Compound & Theory & Remark & Bond dissociation energy at 298 K (as an enthalpy) [kJ mol⁻¹] & Reaction free energy at 298 K and 1 bar [kJ mol⁻¹] & Reaction free energy at 500 K and 1 bar [kJ mol⁻¹] & Reaction free energy at 700 K and 1 bar [kJ mol⁻¹] \\
\hline
the gas-phase reaction AlMe2(OiPr) → AlMe(OiPr) + Me & ωB97M-V//PBE0-D3(BJ) & not checked against measurements & 356.8 & 312 & 280 & 248 \\